Simulation summary

At the LDA level, a (10-10)-oriented Sc2AlN3 surface (P-3m1) (5.4 Å film) shows an EA of 3.40 eV. According to LDA, a (11-20)-oriented ordered Ta0.5Nb0.5C surface (R-3m) (7.8 Å film) has a surface energy per unit area of 3.80 J/m². According to SevenNet-l3i5 (machine-learned potential), a (10-10)-oriented ordered In0.5Al0.5As surface (P-3m1) (10.0 Å film) has a surface energy per unit area of 0.44 J/m². According to PBEsol, a (001)-oriented rock-salt CeTe surface (12.5 Å film) has a mean NN distance of 3.086 Å, a height difference between the highest and lowest nuclei in the film of 9.866 Å and a min. internuclear distance of 3.031 Å. At the PBE+D3(BJ) level, a (11-20)-oriented AgInGe2O6 surface (R-3) (10.4 Å film) (remark: doubtful: it includes the strain energy of another functional's geometry) shows a surface energy per unit area of 0.64 J/m². According to r2SCAN, GeSb2Te4 (R3m) has a computed lowest direct bandgap of 0.271 eV. According to PBEsol, a (11-20)-oriented Al2CS surface (R3m) (5.1 Å film) has a mean NN distance of 1.903 Å, a height difference between the highest and lowest nuclei in the film of 3.544 Å and a min. internuclear distance of 1.486 Å. According to r2SCAN+rVV10, a (111)-oriented antifluorite Rb2Se surface (Fm-3m) (18.4 Å film) has an IP of 3.20 eV. At the PBE+D3(BJ) level, a (0001)-oriented AuInSn surface (R-3m) (22.9 Å film) shows a work function of 4.08 eV. At the PBE level, Bi substituting for Cd (site 1 of 2) in Mg2Cd3ZnTe6 (P2) (1 in 6) (remark: doubtful: the moment doesn't fit the electron count, so bands are partly filled on this k-mesh) shows a total magnetic moment per cell of 0.748 Bohr magnetons and a largest atomic spin magnetic moment of 0.223 Bohr magnetons. In experiments on SrTe (Fm-3m), a = 6.66 Å (cF8) and the density is 4.83 g/cm³ (rock-salt). According to PBEsol, rock-salt SrTe has a unit cell dimension a of 6.607 Å, a density ρ of 4.957 g/cm^3, a mean NN distance of 3.303 Å and a mean nearest-neighbour (NN) distance of tellurium for a coordination number of 6 of 3.303 Å. In experiments on HfSi2 (C49, Cmcm), the density is 8.03 g/cm³. At the PBEsol level, HfSi2 (Fddd) shows a unit cell dimension a of 5.002 Å, a unit-cell edge length b of 8.509 Å, a cell parameter along the c axis of 8.871 Å, a density ρ of 8.257 g/cm^3, a mean NN distance of 2.623 Å and a min. internuclear distance of 2.601 Å. According to LDA, a two-dimensional (2D) nanosheet of 1T-SnSSe (2 layers) (remark: doubtful) has an EA of 5.41 eV. According to PBE, the (11-20) surface of MgZnO2 (R-3m) (6.0 Å film) (remark: doubtful: it includes the strain energy of another functional's geometry) has a surface energy per unit area of 1.92 J/m². According to r2SCAN, a P-on-N substitution in MoW2N3 (R32) (1 in 12) has a unit cell dimension a of 5.023 Å, a cell parameter along the c axis of 8.691 Å, an average distance from the impurity site to the 6 nearest atoms of 2.348 Å and a per-atom volume change ΔV/V0 of 3.987 %. According to PBE, LiNiOS (R3m) has a formation energy from the elements of -0.95 eV/atom.